DFT results

| crystal | symmetry | system | method | result |
|---|---|---|---|---|
| ordered Mg0.25Hg0.75Se | P-43m | (110) facet, Hg2Se2-terminated, with MgHgSe2 beneath, from the bulk band edges | r²SCAN+rVV10 | conduction band minimum below the vacuum level 5.6 eV |
| antiperovskite CCo3Mg | - | (110) facet, terminated by a half-occupied layer of Co, with MgCoC beneath | r²SCAN | surface energy per unit area 2.3 J m⁻² |
| At2Gd2Pb | P-3m1 | - | r²SCAN+rVV10 | calculated smallest valence-to-conduction band separation at the same k-point 0.66 eV; calculated band gap including spin-orbit coupling 0.00 eV |
| As6Ge6Na | C2/m | (10-1) facet, terminated by As (out of GeAs), with As, Na, Ge, Ge, Ge (out of GeAs) and As beneath and, on the other side, terminated by As (out of GeAs), with As, Ge, Ge, Ge (out of GeAs) and As beneath | r²SCAN | surface energy γ̄ (mean of top and bottom surfaces) 0.18 J m⁻²; half the trace of the mean surface stress tensor (tensile positive) 0.3 N/m |
| tetragonal silicon disulfide | I-42d | neutral Si vacancy (VSi), silicon chemical potential at its upper limit | r²SCAN | ΔE_f 4.5 eV |
| ordered Hg0.75Cd0.25S | I-42m | Li at the Cd position (LiCd) | r²SCAN+rVV10 with HSE06 band edges | trap level E_t − E_v (+1/-1) 0.18 eV; trap depth E_c − E_t (+1/-1) 0.64 eV |
| chalcopyrite BCuS2 | - | Be at the B position (BeB) | HSE06 | trap level E_t − E_v (0/-1) 0.13 eV; trap depth E_c − E_t (0/-1) 2.64 eV |
| Ba5Bi3 | P63/mcm | (10-11) facet, Bi-terminated, with a half-occupied layer of Ba and Ba beneath, from the bulk band edges | r²SCAN+rVV10 | ionization energy 3.2 eV |